Computed values

Formula  Space group  Theory  Density of states within about 0.2 eV of the Fermi level [states/eV per atom]
Ti4ZnAlN2  P-6m2, no. 187  HSEsol  0.280